crystal; symmetry; case; theory; electron affinity (EA) [eV]
YH2Cl; P6/mmm; (11-20) surface, 11.4 Å film; GGA-PBEsol; 3.65
(010) Al4InP2As3 surface; Cm; thickness t = 8.0 Å; GGA-PBEsol; 4.29
(100) TiAg2MgS4 surface; I-4; thickness t = 11.3 Å; HSE06; 4.28
(11-20) ZnCd2MgSe4 surface; P3m1; thickness t = 4.2 Å; r2SCAN+D3(BJ); 3.43